First-principles data

At the r2SCAN0 level, C₉H₆FeO₈ (space group #2) shows a computed bandgap of 4.64 eV.
At the PBEsol+DMFT level, V₆TeSe (space group #147) shows a computed bandgap of 0.00 eV.
According to LAK, intermetallic CoCuBi₃ (space group #186) (keeping the CoCuSn₃ lattice) has a density of electronic states g(E) within roughly 0.2 eV on either side of the Fermi level of 0.547 states/eV per atom.
At the DFT-HSE06 level, the vanadium nickel silicide VNiSi (space group #189) (remark: not the ground state) shows a density of electronic states g(E) within roughly 0.2 eV on either side of the Fermi level of 0.237 states/eV per atom, a spin polarisation near the Fermi level of -42.95 %, a Hill-averaged shear modulus G_H of 120.7 GPa, a VRH Young's modulus of 298.9 GPa, a largest atomic spin magnetic moment of 1.526 μB and an energy difference ΔE with respect to the Pnma phase of -69.53 meV atom⁻¹.